Calculated properties

Cr2Os (Fd-3m)
functional: LAK
remark: doubtful: it includes the strain energy of another functional's geometry
formation energy: 0.42 eV per atom

VMo3S7Se (Cm), on the lattice of TaMo3S7Se
functional: optB88-vdW
density of states within about 0.4 eV of the Fermi level: 0.307 states/eV per atom